At the MACE-MPA-0 (machine-learned potential) level, LuYO$_3$ (Pnma) (+3% biaxial strain parallel to (100)) shows an elastic strain energy of 18.39 meV atom⁻¹ and a mean in-plane normal stress in the tension-positive convention of 6.943 GPa.
At the DFT-LDA level, C$_3$H$_7$PO$_2$ (P$\bar{1}$) (under an applied pressure of 2 GPa) shows a hole effective mass (harmonic mean over directions) of 1.855 m₀.
At the r2SCAN meta-GGA level, ordered TaW$_{0.8}$Mo$_{0.2}$ (P4/mmm) (-3% [110] uniaxial strain) shows a near-Fermi-level density of states (DOS, window half-width ≈ 0.2 eV) of 0.637 states/eV per atom and a uniaxial tensile stress (negative in compression) of -7.279 GPa.
At the PET-OMat-S (machine-learned potential) level, CoIr$_5$Ta$_2$ (Amm2) (-1% biaxial strain parallel to (001)) shows an elastic strain energy of 5.381 meV atom⁻¹ and a mean in-plane normal stress in the tension-positive convention of -5.862 GPa.